hexagonal V2CrB6 in No. 191 / PBEsol / total magnetic moment per atom: 0.08 Bohr magnetons per atom
monoclinic LaCu2F6 in No. 12, (010) facet, 8.1 Å thick film / PBEsol / total magnetic moment per atom: 0.11 Bohr magnetons per atom
tetragonal LaUAs2 in No. 123, (110) facet, 11.8 Å thick film / PBEsol+D3(BJ) / total magnetic moment per atom: 0.63 Bohr magnetons per atom
orthorhombic Pt6Ni5Si in No. 65, (010) facet, 5.8 Å thick film / r2SCAN / total magnetic moment per atom: 0.50 Bohr magnetons per atom
dittmarite-type KH2MnPO5, (100) facet, 11.3 Å thick film / HSE06 (remark: not the ground state) / total magnetic moment per atom: 0.50 Bohr magnetons per atom
tetragonal Fe3CoNi in No. 99, (110) facet, 6.9 Å thick film / HISS / total magnetic moment per atom: 2.41 Bohr magnetons per atom
Fe2Co3, (0001) film, about 8 Å thick ({111} on the underlying cubic axes), with Ni for the outermost Co / PBEsol+SOC / total magnetic moment per atom: 1.89 Bohr magnetons per atom
triclinic BaRh2F12 in No. 2, nanosheet, 1 ML / r2SCAN / total magnetic moment per atom: 0.27 Bohr magnetons per atom
orthorhombic LaCo3Rh2 in No. 65 / optPBE-vdW / total magnetic moment per atom: 0.85 Bohr magnetons per atom
Mn3Co4Ga in I4/mmm, (100) surface, 6.0 Å film / PBEsol / total magnetic moment per atom: 1.53 Bohr magnetons per atom
Fe4CoSi, (101) film, about 11 Å thick (on the ordered crystal's own axes), with Mn for the outermost Fe / AM05 / total magnetic moment per atom: 1.81 Bohr magnetons per atom
trigonal Cs2NaFeH6 in No. 164, (11-20) facet, 9.2 Å thick film / HSEsol / total magnetic moment per atom: 0.10 Bohr magnetons per atom